Simulation summary

Q: What does PBE+D3(BJ) give for Co substituting for V in VNbS4 (space group P-6m2) (1 in 4)?
A: The ΔE$_{sub}$ is 1.77 eV.

Q: What does DFT (r2SCAN) give for a (11$\bar{2}$0)-oriented rhombohedral Pb$_5$SSe$_2$Te$_2$ surface (space group R3m) (6.6 Å film)?
A: The calculated energy band gap is 0.85 eV.

Task: estimate the MACE-MPA-0 (machine-learned potential) result for monoclinic MgZn$_3$Si$_4$O$_{12}$ (space group C2).
Answer: bulk modulus 80 GPa

Task: estimate the DFT-PBE result for the (100) facet of stishovite (silica) (4.2 Å film).
Answer: ionization potential 8.89 eV
Measurements on SiO2 (amorphous) find an ionisation energy of 9.4 eV.

Task: estimate the DFT-PBEsol result for a (100)-oriented orthorhombic NbMo surface (space group Cmmm) (6.4 Å film).
Answer: density of states within about 0.2 eV of the Fermi energy 1.883 states/eV per atom

Task: estimate the DFT (r2SCAN) result for Mn substituting for Zn in MgZnO2 (space group R3m) (1 in 7).
Answer: M$_{tot}$ per cell 5 μB and largest atomic spin magnetic moment 4.414 μB

Task: estimate the PBE+D3(BJ) result for a 2D slab of monoclinic Bi$_2$O$_2$ClBr (space group P2$_1$/m) (2 layers).
Answer: nearest-neighbor distance averaged over all atoms 2.590 Å, vertical height h between the lowest and highest atoms 13.58 Å and average spacing between adjacent layers 7.834 Å

Q: What does HSE06@PBE give for monoclinic In$_2$Al$_2$PAs$_3$ (space group Cm)?
A: The calculated minimum direct band gap is 1.608 eV.

Task: estimate the DFT-PBE result for a (100)-oriented orthorhombic platinum digermanide surface (space group Pnnm) (14.4 Å film).
Answer: workfunction 4.76 eV

Q: What does MACE-MPA-0 (machine-learned potential) give for monoclinic Al$_2$Ga$_2$PAs$_2$Sb (space group Cm)?
A: The E$_{form}$ is -0.35 eV atom⁻¹.

Task: estimate the DFT-PBE result for a neutral Nb vacancy (6-fold site) in Zr2Nb3SiCN3 (space group Cm) (30-atom cell).
Answer: density of states within about 0.4 eV of the Fermi energy 0.377 states/eV per atom

Task: estimate the HSE06@PBE result for the (001) surface of rock-salt LiBr (space group Fm-3m) (16.2 Å film).
Answer: calculated minimum direct band gap 6.098 eV
When bulk LiBr (NaCl structure, Fm-3m) is measured, the band gap is 7.6 eV.

Q: What does DFT (LDA) give for a neutral Nb vacancy in Ti2NbN3 (space group I4/mmm) (30-atom cell, from the pure elements) (remark: doubtful: it includes the strain energy of another functional's geometry)?
A: The E$_f$ is 2.16 eV.

Task: estimate the DFT-PBEsol result for a (110)-oriented zincblende tin carbide surface (8.9 Å film, hydrogen-capped).
Answer: CBM depth below vacuum 2.77 eV

Q: What does DFT (r2SCAN) give for a zirconium-for-hafnium substitution in hexagonal HfNi$_3$ (space group P6$_3$/mmc) (1 in 6)?
A: The density of states within about 0.4 eV of the Fermi energy is 0.363 states/eV per atom.

Task: estimate the DFT-PBEsol result for a (11$\bar{2}$0)-oriented hexagonal LaCu$_2$ surface (space group P6/mmm) (6.4 Å film).
Answer: workfunction 3.40 eV